Crystal; Case; Method; Remark; Result
clean Mo(110); pyrrole adsorbed, cell footprint 1.12 nm²; RPBE//r²SCAN+rVV10; not checked against measurements; energy of molecular adsorption, with negative values meaning bound -0.87 eV
O_i defect in amorphous Ga-Zn oxide, cation ratio Ga:Zn = 5:1; at a site where it rests at charge 0 as a peroxide ion, with O bonded to Ga at 1.90 Å, and O bonded to Ga at 1.92 Å, Ga at 2.01 Å; DD-PBE0; "a learned potential made the glass; not checked against measurements, and a related check on crystals missed; one site in one model"; "(-2/0) transition level below the conduction band 2.15 eV; (-2/0) transition level above the valence band 2.51 eV"
beta-silicon nitride; N_i, charge +2, spin 1/2, about Cs symmetry, nucleus: Si with 4 N at 1.67 to 1.74 Å, 1.74 Å from the atom with the most spin; r²SCAN on HSE06 geometries; the isotropic part lacks core polarization; "²⁹Si isotropic hyperfine coupling constant 6.33 MHz; anisotropic ²⁹Si hyperfine constant b (A∥ = a + 2b) -0.58 MHz"
amorphous SiO2 surface with an OH density of 4.1 nm⁻²; "(cyclopentadienyl)tris(dimethylamido)hafnium adsorbed on a full inhibitor layer of 1,2,4-triazole (bound by triazole + OH* → C2H2N3* + H2O; 3.4 per nm²), less one molecule per cell,, cell footprint 1.45 nm²"; HSE06-D3(BJ)//r²SCAN+rVV10; "not checked against measurements; one patch of a glass that a learned potential made; the slab has a lower form"; energy of molecular adsorption, with negative values meaning bound -0.98 eV
Si(001)-2×1 with adsorbed H on all spectator sites; "band of the Ge-H stretch of GeH2 bonded to two Si (the higher in wavenumber of 2 such; one mode per cell) at the reacting site before the step Cl* + H* → HCl(g) (with one atom from each of two neighbouring top atoms that aren't dimerised (SiH-Cl and GeH-H); each site atom also has an outer H), cell covering 2.4 square nanometres"; r²SCAN+rVV10; -; "average bond length for the stretching mode 1.527 angstrom; longitudinal Cartesian force constant between the bonded atoms 15.9 eV/Å²"
gaseous CHCl2Br⁻; doublet, in loosely held pieces, anion of: bromodichloromethane; ωB97X-D3(BJ); -; "net Hirshfeld charge on the C atom -0.10 e; net Hirshfeld charge on the H atom 0.04 e; q_Hirshfeld per Cl atom -0.06 e; net Hirshfeld charge on the Br atom -0.82 e; Hirshfeld spin on C 0.66; Hirshfeld spin on H 0.04"
gaseous RuMeF2; name: difluoro(methyl)ruthenium; binary-encounter-Bethe (BEB) theory on Hartree-Fock orbitals with an ωB97M-V threshold; "not checked against measurements; Hartree-Fock's electronic state may differ from DFT's"; "σ_ion (total, electron impact, 10 eV) 0.00542 Å²; σ_ion (total, electron impact, 12 eV) 0.104 Å²; σ_ion (total, electron impact, 15 eV) 0.446 Å²; σ_ion (total, electron impact, 20 eV) 1.96 Å²; σ_ion (total, electron impact, 30 eV) 4.82 Å²; σ_ion (total, electron impact, 50 eV) 7.60 Å²"
single Zn atom on a freestanding 1L graphene sheet with no defects; -; HSE06+rVV10 on r²SCAN+rVV10 geometries; not checked against measurements; permeation barrier across the sheet, referenced to the landing site 11.11 eV